Simulation summary

compound  space group  method  result
TiTa<sub>3</sub>Nb<sub>2</sub>Ru<sub>6</sub>  P4mm  BEEF-vdW  average volume per atom 15.9 Å³ per atom
LiP<sub>3</sub>O<sub>8</sub>  C2/m  TPSS  average electron effective mass 0.81 m_0